Simulation summary

bare amorphous InGaZnO4, O atom (bonded to Ru, and to Ga of the surface) of intact adsorbed RuO4, coverage 0.86 per nm² by r2SCAN ΔSCF on r2SCAN+rVV10 geometries (remark: its lab check passed, but had no case like this; one small patch, and a learned potential made the glass) → initial-state contribution to the O 1s core-level shift relative to the substrate peak 1.81 eV
α-cristobalite SiO$_{2}$(101) surface with 4.9 single silanols/nm², etch step (*O)3ZrF + HCl(g) → (*O)2ZrClF···*OH (HCl adding across the Zr-O back bond; Zr in place of the reacting Si atom), 1.63 nm² cell by HSE06-D3(BJ)//r2SCAN+rVV10 (remark: not checked against measurements) → product energy relative to the separated reactants -0.68 eV, relative energy of the product at the best site found (separated reactants as zero) -0.99 eV
bare Ru(0001), tricarbonyl(trimethylenemethane)ruthenium adsorbed on a full inhibitor layer of benzenethiol (bound by PhSH → C6H5* + S* + ½ H2; 1.9 per nm²), 1.57 nm² cell, gas at 10 Pa by transition-state theory on r2SCAN+rVV10 (remark: not checked against measurements; it binds more strongly between the inhibitors; rates may be too high at low temperature; with estimated vibrations) → lg θ$_{eq}$ for molecular adsorption at 250 °C, with no reactions considered -8.3